[ωB97M-V/SMD//B3LYP-D4] aqueous cleavage of the Sn-O bond of Sn(CH3)(OH)2-OSn(OH)2CH3 (a cluster model of a tin-oxo resist) by acetic acid, 3 further explicit waters, etchant at 1 mol/L, a path on which the metal first binds the new group (remark: this method missed its lab check; no saddle was found, so a constrained structure stands in for it; includes the metal's uptake of water; the metal may hold too few waters; forms with a further bridge, which can be much lower, were left out): electronic energy of the first transition state (Sn-O bond formation) relative to the separated reactants = -56.2 kJ/mol, electronic energy of the second transition state relative to the separated reactants (Sn-O forms and Sn-O breaks) = -74.9 kJ/mol
[ωB97X-D3(BJ)] gaseous AlHF2⁺, doublet, cation of: difluorohydridoaluminium: harmonic vibrational wavenumber (mode 1 of 6, in increasing order) = 206 cm^-1, harmonic vibrational wavenumber (mode 2 of 6, in increasing order) = 207 cm^-1, harmonic vibrational wavenumber (mode 3 of 6, in increasing order) = 241 cm^-1, harmonic vibrational wavenumber (mode 4 of 6, in increasing order) = 756 cm^-1, harmonic vibrational wavenumber (mode 5 of 6, in increasing order) = 855 cm^-1, harmonic vibrational wavenumber (mode 6 of 6, in increasing order) = 1134 cm^-1
[r2SCAN] O-vacancy defect in a-In-Ga-Zn-O of metal composition In:Ga:Zn = 3:2:1 (atomic), 174-atom sample no. 3 (remark: a learned potential made the glass; not checked against measurements; corrected for the glass's own relaxation): long-range E_m from the lowest-energy site in the +2 charge state = 1.01 eV
[HSE06] α-Al2O3, Mg incorporated on the Al sublattice (MgAl), charge 0, spin 1/2, about C1 symmetry, nucleus: O with 3 Al at 1.84 to 1.91 Å and 1 Mg at 2.10 Å, 2.68 Å from the atom with the most spin: atomic p spin population ρ_p (PAW sphere) = 0.022 electrons
[optB88-vdW//r2SCAN+rVV10] a-HfO2 with a surface OH coverage of 6.7 per nm², reaction Ru(EtCp)2 → Ru(EtCp)* + EtCp* (Ru(EtCp)2 = bis(ethylcyclopentadienyl)ruthenium), 1.19 nm² cell (remark: not checked against measurements; one patch of a glass that a learned potential made): reaction energy to the adsorbed products, relative to the separated reactants = 1.39 eV
[r2SCAN+rVV10] β-Si3N4 (0001) with surface densities of 6.0 nm⁻² for NH2 and 6.0 nm⁻² for NH, I atom (in H7HfIN3Si; bonded to Si) of the adsorbed product of the step Hf-N-H* + SiH2I2 → Hf-N-SiH2I* + HI (earlier: HfCl4 binds at N-H and loses Cl as HCl, then NH3 replaces the grafted group's Cl with NH2, releasing HCl (three times)), coverage 0.67 per nm² (remark: the product may have lower forms): length of the I–Si bond = 2.55 Å, height relative to the topmost heavy atom of the surface before adsorption = 2.9 Å
[r2SCAN with a full core hole] a-InGaZnO (In:Ga:Zn = 4:1:1), O atom (neighbours Ga at 1.94 Å (which has 5 O), Zn at 2.05 Å (4 O), In at 2.21 Å (5 O), In at 2.23 Å (6 O); 2.57 Å from the defect) at an O vacancy (charge +2; the missing O was bonded to 3 In and 1 Zn; nearest metals Zn at 2.1 Å, In at 2.4 Å, In at 2.7 Å, In at 2.8 Å and Ga at 3.2 Å) (remark: such values missed their lab check; a learned potential made the glass; includes a lasting rearrangement of the glass): chemical shift of the O K absorption edge onset vs. the same atom with the defect absent = -0.09 eV, change in oxygen K-edge X-ray absorption centroid energy from that of the same atom without the defect = 0.02 eV
[r2SCAN+rVV10] Ge(100)-(2×1) with one OH and one H on each dimer (OH all on the same side of the row) and adsorbed HF, coverage 0.78 per nm², intact: E_def(surface) = 0.09 eV, energy cost of distorting the adsorbate from its free geometry to its adsorbed geometry = 0.09 eV, adsorbate-slab interaction energy, excluding deformation energies = -0.99 eV, ΔE_c,nl on adsorption (nonlocal dispersion term) = -0.08 eV, zero-point energy change upon adsorption (ΔZPE) = 0.07 eV, highest harmonic wavenumber of the adsorbate = 2867 cm^-1